Computed values

amorphous WO3, reaction W-O + HBr → W-Br + H-O of one molecule with one W-O bond, at one 1.7 Å bond picked for a low transition state, with the attacked W bonded to 5 O, and the leaving O to 1 W, at the transition state
functional: r2SCAN+rVV10
remark: a learned potential made the glass; its cells are open ones, with large voids; the attacked bond doesn't fully break
atoms-in-molecules (AIM) charge on the W undergoing attack: 3.01 e
Bader charge on the leaving O atom: -0.90 e
Bader charge on the Br atom of the molecule: -0.33 e
net Bader charge on the transferring H: 0.37 e